DFT results

1. SnZr3O8 (P2), temperature: 300, grain: 20: Boltzmann equation in r2SCAN mean lattice thermal conductivity at 300 K by the Boltzmann equation in r2SCAN 7.60 W/(m K), lattice thermal conductivity in its worst direction at 300 K by the Boltzmann equation in r2SCAN 5.58 W/(m K), ratio of the best direction's lattice thermal conductivity to the worst's at 300 K by the Boltzmann equation in r2SCAN 1.65, mean width of the phonons, as a share of their frequency, at 300 K by the Boltzmann equation in r2SCAN 1.71 %, share of the lattice thermal conductivity that is tunnelling between modes at 300 K by the Boltzmann equation in r2SCAN 5.52 %, mean lattice thermal conductivity in r2SCAN at 300 K in grains of 20 nm 3.67 W/(m K)